formula, case, functional, remark, result
amorphous 2:3:1 indium-gallium-zinc oxide, "O atom (bonded to 2 Ga and 1 Zn; to 2 Ga without the defect; 2.48 Å from the defect) at an O vacancy with one H 4.2 Å away (charge -1; as H on metal; the missing O was bonded to 2 In and 2 Ga; the metals nearest to the vacant site are In at 1.6 Å, Zn at 1.8 Å, Ga at 1.9 Å, Ga at 3.1 Å and Ga at 3.6 Å)", r2SCAN meta-GGA, "such values missed their lab check; a learned potential made the glass; it may ionize in a larger cell; metals trap two of the electrons, and in HSE06 such forms are almost never as stable as charge +1", C_Q (e²qQ/h) of ¹⁷O 5.04 MHz; asymmetry parameter η of the electric field gradient tensor 0.63
surface reaction (CH₃)₃CNH₂* → (CH₃)₃CNH* + H* over Mo(110) in the presence of 2.3 adsorbed acac groups per nm², "1.75 nm² cell, acac: acetylacetonate", RPBE//rev-vdW-DF2, "the layer has a lower arrangement that the search missed; the barrier may be too high, as the path starts above the reactants' lowest state; the reactant is unbound in this method, so this means little", activation energy from the adsorbed reactant 1.41 eV
Al(N(CH3)2)3 adsorbed on Al-terminated RuAl(100) precovered with 1.9 chd per nm², "1.61 nm² cell, chd: 1,3-cyclohexadiene", rev-vdW-DF2, this method missed its lab check on clean surfaces, "adsorption energy ΔE_ads (exothermic negative) -1.31 eV; E_ads − E_ads(clean surface), positive if weaker 1.65 eV"
gas-phase abstraction Pt(MeCp)(CH3)3 + F → Pt(cyclo[C(CH2)CHCHCHCH])(CH3)3 + HF, -, ωB97X-D3(BJ), -, entropy of reaction at 298 K and 1 bar 16.8 J/(mol K); ΔZPE of reaction -11.1 kJ mol⁻¹